With DFT (PBEsol), we obtain for the (001) face of AlLiSi [P4/nmm] (t_film = 13.2 Å) a work function Φ of 3.14 eV.
Calculations on the (010) surface of HfCoNiSi2 [C2/m] (7.4 Å film) with DFT (PBEsol) yield a work function Φ of 4.72 eV.
Calculations on the (001) face of CoPW [Pnma] (t_film = 10.1 Å) with r²SCAN+rVV10 yield a work function Φ of 4.44 eV.
With DFT (PBE), we obtain for the (010) face of CaGa2Pb2Zr [Amm2] (t_film = 6.5 Å) a work function Φ of 3.91 eV.